{"formula": "Sc2GaAl", "sg": "Fm-3m", "xc": "DFT (PBEsol)", "remark": "doubtful", "⟨vF⟩ [10⁵ m/s]": 3.522}